First-principles data

* Cd4SSe2Te [Pm]: GGA-PBEsol mean distance from the Cd site to its 4 nearest neighbours 2.652 Å
* Mg2HfGeO6 [R3, No. 146]: GGA-PBE mean electron effective mass 0.45 m_e